Simulation summary

Within HSE06 hybrid DFT, MgBeP4O12 (C2221) is found to have a calculated least direct gap of 7.69 eV.